Computed values

Q: What does DD-r2SCAN give for a B_{i} center in monoclinic hafnia (space group P2_1/c, No. 14) (net magnetization 1 μB (q = -2), 0 μB (q = -3), metastable geometry for q = -2) (remark: one charge is never the lowest (negative U); such values missed their lab check)?
A: The energy released on relaxing charge state -2 from the equilibrium geometry of charge state -3 to its own is 0.94 eV, the mean number of phonons emitted (Huang–Rhys factor) on relaxing in charge state -2 from the charge -3 geometry is 28, the effective phonon energy ħΩ in charge state -2, along the -2/-3 configuration coordinate is 26 meV, the energy released on relaxing charge state -3 from the equilibrium geometry of charge state -2 to its own is 0.94 eV, the mean number of phonons emitted (Huang–Rhys factor) on relaxing in charge state -3 from the charge -2 geometry is 27 and the effective phonon energy ħΩ in charge state -3, along the -2/-3 configuration coordinate is 28 meV.

Q: What does HSE06 give for the V_{Si}-Ge_{Si} complex in silicon (Si) (N↑ − N↓ equivalent to 0 μB at q = +2 and 1 μB at q = +1) (remark: such values missed their lab check)?
A: The energy released on relaxing charge state +2 from the equilibrium geometry of charge state +1 to its own is 0.16 eV, the mean number of phonons emitted (Huang–Rhys factor) on relaxing in charge state +2 from the charge +1 geometry is 15, the effective phonon energy ħΩ in charge state +2, along the +2/+1 configuration coordinate is 11 meV, the energy released on relaxing charge state +1 from the equilibrium geometry of charge state +2 to its own is 0.11 eV, the mean number of phonons emitted (Huang–Rhys factor) on relaxing in charge state +1 from the charge +2 geometry is 12 and the effective phonon energy ħΩ in charge state +1, along the +2/+1 configuration coordinate is 9 meV.

Q: What does DD-r2SCAN give for C on N's site in beta-Si3N4 (space group P63/m) (on the N site with 3 Si neighbours at a mean 1.74 Å, net spin 1 μB at charge 0 and 0 μB at charge -1, in a metastable form at charge 0) (remark: such values missed their lab check)?
A: The energy released on relaxing charge state 0 from the equilibrium geometry of charge state -1 to its own is 0.83 eV, the mean number of phonons emitted (Huang–Rhys factor) on relaxing in charge state 0 from the charge -1 geometry is 9.6, the effective phonon energy ħΩ in charge state 0, along the 0/-1 configuration coordinate is 78 meV, the energy released on relaxing charge state -1 from the equilibrium geometry of charge state 0 to its own is 0.84 eV, the mean number of phonons emitted (Huang–Rhys factor) on relaxing in charge state -1 from the charge 0 geometry is 9.3 and the effective phonon energy ħΩ in charge state -1, along the 0/-1 configuration coordinate is 82 meV.

Task: estimate the HSE06 result for Sn on Ga's site next to a vacancy of N in wurtzite GaN (space group P63mc) (net spin 0 μB at charge +2 and 1 μB at charge +1) (remark: from an extrapolated curve; such values missed their lab check).
Answer: energy released on relaxing charge state +1 from the equilibrium geometry of charge state +2 to its own 0.66 eV and mean number of phonons emitted (Huang–Rhys factor) on relaxing in charge state +1 from the charge +2 geometry 24